First-principles data

r²SCAN on HSE06 geometries gives the (Al_Zn + V_Zn) complex in IGZO in #10 (Ga and Zn ordered in rows, charge 0, spin 1/2, about C1 symmetry, nucleus: In with 6 O at 2.10 to 2.28 Å, 4.62 Å from the atom with the most spin) (remark: this charge is never the stable one; the isotropic part lacks core polarization) an isotropic part of the ¹¹⁵In hyperfine interaction of -33.3 MHz and a ¹¹⁵In dipolar hyperfine coupling T (A∥ = A_iso + 2T) of 0.77 MHz.

r²SCAN on HSE06 geometries predicts that the (Mg_In + V_In) complex in c-indium(III) oxide (charge -1, spin 1/2, on the In site with 6 O at a mean 2.18 Å and the In site with 6 O at a mean 2.19 Å, about C1 symmetry, nucleus: In with 6 O at 2.14 to 2.42 Å, 3.28 Å from the atom with the most spin) (remark: the isotropic part lacks core polarization) has an isotropic part of the ¹¹⁵In hyperfine interaction of -37.9 MHz and a ¹¹⁵In dipolar hyperfine coupling T (A∥ = A_iso + 2T) of 0.64 MHz.